First-principles data

vdW-DF-cx gives cubic TiPdCuIn intermetallic in F-43m a formation enthalpy of -0.37 eV per atom.

HSE06 predicts that γ-Si3N4 has a unit-cell parameter a of 7.708 Å, a mass density of 4.070 g/cm³, a nearest-neighbor distance averaged over all atoms of 1.798 Å, a shortest Si nearest-neighbour distance of 1.768 Å and a distance from silicon to the furthest atom in its first coordination sphere of 1.871 Å. In experiments on it, a = 7.738 Å (spinel-type high-pressure modification) and the density is 4.012 g/cm³ (γ (cubic spinel), polycrystal).

r²SCAN predicts that rhombohedral mercury beryllium telluride (Hg5Be2Te7) in R-3m has a cell volume per atom of 25.9 A^3/atom.

GGA-PBEsol gives monoclinic cobalt platinum nickel silicide (CoPt4Ni3Si4) in Pm (+3% biaxial strain parallel to (001), zero out-of-plane strain) a N(E) within ~0.4 eV of E_F of 0.357 states/eV per atom, a strain-induced change in total energy of 31.65 meV/atom and a mean in-plane stress σ_∥ (positive = tensile) of 12.53 GPa.

r²SCAN predicts that trigonal calcium tin selenide (CaSn2Se3) in P-3m1 (remark: doubtful: two programs disagree under PBEsol) has a refractive index at a wavelength of 589 nm of 4.568.

GGA-PBEsol predicts that trigonal barium hafnium palladium antimonide (BaHfPd2Sb2) in P-3m1 has a N(E) within ~0.2 eV of E_F of 0.378 states/eV per atom.

HSE03 gives NaLaTi2O6 in P4/mmm a theoretical energy gap of 3.13 eV.

r²SCAN predicts that Y3SbO6 in R-3 has a formation enthalpy of -3.19 eV per atom.